Computed values

Compound & Case & Functional & Remark & Polarisation switching barrier [meV per formula unit] \\
\hline
polar orthorhombic (Pca21) ZrO$_2$ with Al on 6.25% of the cation sites and Ta on 6.25% of the cation sites & zero stress, single Zr$_{28}$Al$_2$Ta$_2$O$_{64}$ SQS cell, homogeneous polarization switching with polar and spacer layers interchanged & HSE06 on r2SCAN+rVV10 geometries & not checked against measurements; the band's highest image may be no saddle; may be too low, as this method's own top may lie elsewhere; another path to the same state is lower & 4.7 \\